Computed values

1. HfAuAg (P4/nmm), (100) surface, 8.6 Å film: DFT (r2SCAN) average nearest-neighbor distance ⟨dNN⟩ 2.790 Å, film thickness measured between the outermost atomic centers 7.025 Å, minimum nearest-neighbour distance 2.742 Å
2. ScLa3O6 (No. 38), neutral vacancy on the La sublattice (V_La) (site 2 of 2), 30 atoms per supercell: r²SCAN+D3(BJ)-ATM max. atomic spin moment ms 0.591 μB
3. Ta3W2Mo4 (P-3m1), Hf substituting for Ta (14-fold site), 1 in 12: DFT (r2SCAN) electronic DOS in a window of about ±0.4 eV centered on the Fermi energy 0.512 states/eV per atom
4. AuRh2La2(100) slab (No. 127), 3.7 Å slab: HSEsol+SOC calculated energy band gap 0.0 eV
5. SrMg5Se6 (C2/m): DFT-PBEsol volume 22 A^3/atom
6. ZnPd9Ta2 (No. 123), substitutional Ti impurity at the Ta site (Ti_Ta), substituted fraction x = 1/8: DFT (r2SCAN) (remark: doubtful) electronic DOS in a window of about ±0.4 eV centered on the Fermi energy 0.213 states/eV per atom
7. Zr2Hf4C3N3 (No. 25), neutral vacancy on the Hf sublattice (V_Hf) (site 4 of 4), 24 atoms per supercell: mBEEF electronic DOS in a window of about ±0.4 eV centered on the Fermi energy 0.137 states/eV per atom
8. TlAsTe2 (No. 160), neutral antisite As on the Te sublattice (As_Te) (site 1 of 2), 28-atom simulation cell, with respect to the elemental phases: hybrid DFT (HSE06) (remark: doubtful: it includes the strain energy of another functional's geometry) formation energy 0.9 eV
9. ZnZrSc4(110) slab (No. 123), 9.1 Å slab: hybrid DFT (HSE06) calculated energy band gap 0.0 eV
10. SnCdAg2S2Se2 (No. 1): hybrid DFT (HSE06) density ρ 5.236 g/cm³, average nearest-neighbor distance ⟨dNN⟩ 2.490 Å, lattice parameter a 7.462 Å, length of lattice vector b 8.283 Å, c 11.10 Å, mean interatomic distance between cadmium and its 4 nearest neighbouring atoms 2.623 Å
11. Ir5Mg2B2As (No. 127), substitutional F impurity at the B site (F_B), substituted fraction x = 1/12: DFT-PBEsol (remark: doubtful) ΔE_sub 1.5 eV
12. Zr2TiMo3N6 (P312), neutral Zr-on-Mo antisite (site 1 of 3), 36-atom cell, from the pure elements: OFR2 (remark: doubtful: it includes the strain energy of another functional's geometry) formation energy -2.0 eV
13. Au3Pt2Y3 (No. 157), neutral antisite Pt on the Au sublattice (Pt_Au), 24-atom simulation cell, with respect to the elemental phases: DFT-PBEsol formation energy -0.3 eV
14. CsCOF3 (No. 14), neutral vacancy on the F sublattice (V_F) (2-fold site), 24 atoms per supercell: hybrid DFT (HSE06) largest displacement of a host atom 0.072 Å
15. Ga3ZnHf3 (No. 12), substitutional Cd impurity at the Ga site (Cd_Ga) (next to 1 Ga, 5 Hf and 3 Zn), substituted fraction x = 1/18: MS1 (remark: doubtful: it includes the strain energy of another functional's geometry) ΔE_sub 1.3 eV
16. BiSn3LiTe5(11-20) slab (No. 160), 8.8 Å slab: HSEsol calculated energy band gap 1.0 eV
17. Ga4Ru3Fe (No. 123): BEEF-vdW net magnetization 0.3 Bohr magnetons per atom
18. Ba2Nb5O9 (P4/mmm), In substituting for Nb (5-fold site), 1 in 10: r²SCAN+SOC ΔE_sub 2.9 eV
19. Al3In4AsSb6 (No. 1): DFT (r2SCAN) lattice parameter a 4.463 Å, length of lattice vector b 9.978 Å, c 10.95 Å
20. Sn2NiF6 (P-3), (10-10) surface, 5.1 Å film: hybrid DFT (HSE06) max. atomic spin moment ms 1.792 μB
21. ordered Ta0.625Nb0.375N (No. 38): DFT (LDA) (remark: doubtful: it includes the strain energy of another functional's geometry) ΔEf -1.5 eV atom⁻¹
22. Pd2La2Ca(100) slab (No. 127), 11.9 Å slab: WC WF 1.9 eV
23. HfAg2Cs2Se4 (No. 21), neutral vacancy on the Cs sublattice (V_Cs), 36-atom simulation cell, with respect to the elemental phases: DFT (r2SCAN) formation energy 3.4 eV
24. InAuCa(100) slab (No. 62), 3.6 Å slab: PET-OMAD-S (machine-learned potential) surface energy σ 0.8 J/m²